Ge<sub>2</sub>SeTe (space group Pmn2<sub>1</sub>, orthorhombic) was studied in rev-vdW-DF2 (remark: doubtful: the gap is so narrow that the bands may be inverted), where its harmonic average of the effective mass of holes over crystal directions equals 0.219 m_e.
Within LDA, caesium hexafluoromanganate(IV) (space group P-3m1, trigonal) (remark: doubtful) is found to have a harmonic average of the effective mass of holes over crystal directions of 8.068 m_e.
CdCu<sub>2</sub>GeS<sub>3</sub>Se (space group Cm, monoclinic) was studied in r²SCAN (remark: doubtful: two programs disagree under PBEsol), where its harmonic average of the effective mass of holes over crystal directions equals 0.303 m_e.
Ge4SeTe3 (space group Cm) was studied in r²SCAN, where its harmonic average of the effective mass of holes over crystal directions equals 0.212 m_e.
Within rev-vdW-DF2, C<sub>26</sub>H<sub>20</sub>N<sub>2</sub>O<sub>4</sub>Te<sub>4</sub> (space group C2/c, monoclinic) is found to have a harmonic average of the effective mass of holes over crystal directions of 6.240 m_e.
Within PBEsol+D3(BJ), elemental nitrogen (space group C2/m, monoclinic) (at 2 GPa) (remark: doubtful) is found to have a harmonic average of the effective mass of holes over crystal directions of 3.301 m_e.
HfInNaF<sub>6</sub> (space group P312, trigonal) (biaxially strained by +3% in the (10-10) plane) was studied in r²SCAN (remark: doubtful), where its harmonic average of the effective mass of holes over crystal directions equals 1.854 m_e.
Within vdW-DF-cx, Bi<sub>4</sub>RuBr<sub>2</sub> (space group I4/m, tetragonal) (remark: doubtful: the cell's symmetry or starting geometry may have kept it from a lower structure) is found to have a harmonic average of the effective mass of holes over crystal directions of 2.500 m_e.
Within r²SCAN, LiSr<sub>2</sub>O<sub>2</sub>I (space group R-3m, rhombohedral) is found to have a harmonic average of the effective mass of holes over crystal directions of 0.667 m_e.
TaYN<sub>2</sub>O (space group Pmc2<sub>1</sub>, orthorhombic) (at 20 GPa) was studied in r²SCAN, where its harmonic average of the effective mass of holes over crystal directions equals 0.651 m_e.
Within LDA, lithium bisulfide (space group Pmc2<sub>1</sub>, orthorhombic) is found to have a harmonic average of the effective mass of holes over crystal directions of 0.881 m_e.
Within PBEsol, Pb2Cd2SSe3 (space group Cm) (at 4.5 GPa) (remark: doubtful: the gap is so narrow that the bands may be inverted) is found to have a harmonic average of the effective mass of holes over crystal directions of 0.403 m_e.